MgO (space group No. 225), B on the Mg site complexed with B on the Mg site, charge 0, C2 symmetry, atom: one of the defect's two B, with 3 O, 1 B and 3 Mg as neighbours
functional: r2SCAN meta-GGA
remark: the structure may be metastable in r2SCAN
single-atom (Einstein) wavenumber (stiffest axis, with all other atoms held): 1081 cm-1
single-atom (Einstein) wavenumber (middle axis, with all other atoms held): 693 cm-1
single-atom (Einstein) wavenumber (softest axis, with all other atoms held): 589 cm-1

beta-Ga2O3 (space group No. 12), Be on the Ga site complexed with Zn on the Ga site, charge -1, at a 4-fold site of Ga and a 6-fold site of Ga, C1 symmetry, atom: the defect's Be, with 4 O as neighbours
functional: PBEsol at r2SCAN's lattice
single-atom (Einstein) wavenumber (stiffest axis, with all other atoms held): 615 cm-1

β-Si3N4 (space group P63/m), interstitial C, charge -2, C1 symmetry, atom: the defect's C, with 1 N and 3 Si as neighbours
functional: RPBE at r2SCAN's lattice
single-atom (Einstein) wavenumber (stiffest axis, with all other atoms held): 925 cm-1

zinc-blende ZnSe (space group F-43m), vacancy of Se next to interstitial H, charge +1, C2v symmetry, atom: the defect's H, with 2 Zn as neighbours
functional: r2SCAN meta-GGA
single-atom (Einstein) wavenumber (stiffest axis, with all other atoms held): 1148 cm-1
single-atom (Einstein) wavenumber (middle axis, with all other atoms held): 766 cm-1
single-atom (Einstein) wavenumber (softest axis, with all other atoms held): 618 cm-1

hafnon (HfO4Si), O-site vacancy complexed with a H interstitial defect, charge +1, Cs symmetry, atom: the defect's H, with 1 Si and 1 Hf as neighbours
functional: r2SCAN meta-GGA
remark: the H fills the vacancy
single-atom (Einstein) wavenumber (stiffest axis, with all other atoms held): 2022 cm-1
single-atom (Einstein) wavenumber (middle axis, with all other atoms held): 962 cm-1
single-atom (Einstein) wavenumber (softest axis, with all other atoms held): 753 cm-1

bixbyite In2O3, Li on the In site, charge -2, C2 symmetry, atom: the defect's Li, with 6 O as neighbours
functional: HSE06 at r2SCAN's lattice
single-atom (Einstein) wavenumber (stiffest axis, with all other atoms held): 296 cm-1

α-Al2O3 (space group R-3c), F on O's site, charge +1, C2 symmetry, atom: the defect's F, with 4 Al as neighbours
functional: HSE06 at r2SCAN's lattice
single-atom (Einstein) wavenumber (stiffest axis, with all other atoms held): 401 cm-1

h-BN, C on the N site complexed with a H interstitial defect, at the measured lattice, charge 0, C3v symmetry, atom: the defect's C, with 1 H and 3 B as neighbours
functional: r2SCAN meta-GGA
single-atom (Einstein) wavenumber (stiffest axis, with all other atoms held): 1079 cm-1
single-atom (Einstein) wavenumber (middle axis, with all other atoms held): 1078 cm-1
single-atom (Einstein) wavenumber (softest axis, with all other atoms held): 885 cm-1

N2OSi2 (space group No. 36), N antisite on the O site complexed with an O antisite on the N site, charge 0, C1 symmetry, atom: the defect's O, with 3 Si as neighbours
functional: r2SCAN meta-GGA
single-atom (Einstein) wavenumber (stiffest axis, with all other atoms held): 716 cm-1
single-atom (Einstein) wavenumber (middle axis, with all other atoms held): 562 cm-1
single-atom (Einstein) wavenumber (softest axis, with all other atoms held): 372 cm-1

4H-CSi, Si antisite on the C site complexed with vanadium on the Si site, 4H polytype, charge +1, C3v symmetry, atom: the defect's Si, with 3 Si and 1 V as neighbours
functional: HSE06 at r2SCAN's lattice
single-atom (Einstein) wavenumber (stiffest axis, with all other atoms held): 468 cm-1

monoclinic HfO2, C on the O site complexed with S on the O site, charge -2, at a 4-fold site of O and a 3-fold site of O, C1 symmetry, atom: the defect's C, with 4 Hf and 1 O as neighbours
functional: r2SCAN meta-GGA
single-atom (Einstein) wavenumber (stiffest axis, with all other atoms held): 822 cm-1
single-atom (Einstein) wavenumber (middle axis, with all other atoms held): 677 cm-1
single-atom (Einstein) wavenumber (softest axis, with all other atoms held): 635 cm-1

ordered Hf0.5Zr0.5O2 (space group No. 7), N on the O site, polar orthorhombic phase, Hf and Zr in alternate (001) planes, charge +3, at a 3-fold site of O, C1 symmetry, atom: the defect's N, with 2 O, 1 Zr and 2 Hf as neighbours
functional: r2SCAN meta-GGA
remark: the structure may be metastable in r2SCAN
single-atom (Einstein) wavenumber (stiffest axis, with all other atoms held): 799 cm-1
single-atom (Einstein) wavenumber (middle axis, with all other atoms held): 696 cm-1
single-atom (Einstein) wavenumber (softest axis, with all other atoms held): 474 cm-1

low quartz (O2Si), H interstitial defect complexed with an O self-interstitial, charge +1, C1 symmetry, atom: the defect's O, with 1 H and 1 O as neighbours
functional: r2SCAN meta-GGA
single-atom (Einstein) wavenumber (stiffest axis, with all other atoms held): 885 cm-1
single-atom (Einstein) wavenumber (middle axis, with all other atoms held): 686 cm-1
single-atom (Einstein) wavenumber (softest axis, with all other atoms held): 257 cm-1

diamond cubic Si (space group No. 227), substitutional Au dopant complexed with a H interstitial defect, charge -2, C3v symmetry, atom: the defect's H, with 1 Au as neighbours
functional: r2SCAN meta-GGA
single-atom (Einstein) wavenumber (stiffest axis, with all other atoms held): 1935 cm-1
single-atom (Einstein) wavenumber (middle axis, with all other atoms held): 492 cm-1
single-atom (Einstein) wavenumber (softest axis, with all other atoms held): 483 cm-1

baddeleyite (O2Zr), N interstitial defect, charge +1, C1 symmetry, atom: the defect's N, with 2 O and 2 Zr as neighbours
functional: r2SCAN meta-GGA
single-atom (Einstein) wavenumber (stiffest axis, with all other atoms held): 717 cm-1
single-atom (Einstein) wavenumber (middle axis, with all other atoms held): 571 cm-1
single-atom (Einstein) wavenumber (softest axis, with all other atoms held): 508 cm-1

GaInO4Zn (space group No. 10), F on the O site, Ga and Zn ordered in rows, charge +1, Cs symmetry, atom: the defect's F, with 1 Zn and 3 In as neighbours
functional: r2SCAN meta-GGA
single-atom (Einstein) wavenumber (stiffest axis, with all other atoms held): 345 cm-1
single-atom (Einstein) wavenumber (middle axis, with all other atoms held): 268 cm-1
single-atom (Einstein) wavenumber (softest axis, with all other atoms held): 247 cm-1

zincite (OZn), Li on the Zn site complexed with a H interstitial defect, charge 0, C3v symmetry, atom: the defect's H, with 1 O as neighbours
functional: r2SCAN meta-GGA
single-atom (Einstein) wavenumber (stiffest axis, with all other atoms held): 3632 cm-1
single-atom (Einstein) wavenumber (middle axis, with all other atoms held): 627 cm-1
single-atom (Einstein) wavenumber (softest axis, with all other atoms held): 622 cm-1

cubic diamond (C), C self-interstitial complexed with a C self-interstitial, charge +1, C2h symmetry, atom: the other of the defect's two C, with 3 C as neighbours
functional: r2SCAN meta-GGA
remark: the defect has a further local mode, which wasn't calculated
single-atom (Einstein) wavenumber (stiffest axis, with all other atoms held): 1616 cm-1
single-atom (Einstein) wavenumber (middle axis, with all other atoms held): 1356 cm-1
single-atom (Einstein) wavenumber (softest axis, with all other atoms held): 652 cm-1

tungstenite (S2W) (space group No. 194), C on the S site complexed with a H interstitial defect, 2H polytype, at the measured lattice, charge -1, C3v symmetry, atom: the defect's H, with 1 C as neighbours
functional: r2SCAN meta-GGA
single-atom (Einstein) wavenumber (stiffest axis, with all other atoms held): 2982 cm-1
single-atom (Einstein) wavenumber (middle axis, with all other atoms held): 848 cm-1
single-atom (Einstein) wavenumber (softest axis, with all other atoms held): 842 cm-1

C-type O3Y2, F on the O site complexed with N on the O site, charge 0, C1 symmetry, atom: the defect's F, with 4 Y and 1 O as neighbours
functional: r2SCAN meta-GGA
single-atom (Einstein) wavenumber (stiffest axis, with all other atoms held): 362 cm-1
single-atom (Einstein) wavenumber (middle axis, with all other atoms held): 263 cm-1
single-atom (Einstein) wavenumber (softest axis, with all other atoms held): 227 cm-1

zinc blende Si0.5Ge0.5, S on the Si site, an ordered alloy, charge +2, Td symmetry, atom: the defect's S, with 4 Ge as neighbours
functional: RPBE at r2SCAN's lattice
single-atom (Einstein) wavenumber (stiffest axis, with all other atoms held, 64-site cell, one k-point): 231 cm-1

diamond-cubic Ge (space group Fd-3m), N on Ge's site next to Sb on Ge's site, at the measured lattice, charge 0, C3v symmetry, atom: the defect's N, with 3 Ge as neighbours
functional: r2SCAN meta-GGA
single-atom (Einstein) wavenumber (stiffest axis, with all other atoms held): 544 cm-1
single-atom (Einstein) wavenumber (middle axis, with all other atoms held): 543 cm-1
single-atom (Einstein) wavenumber (softest axis, with all other atoms held): 223 cm-1

wurtzite AlN (space group P63mc), C on Al's site, charge -1, Cs symmetry, atom: the defect's C, with 3 N and 2 Al as neighbours
functional: PBEsol at r2SCAN's lattice
single-atom (Einstein) wavenumber (stiffest axis, with all other atoms held): 674 cm-1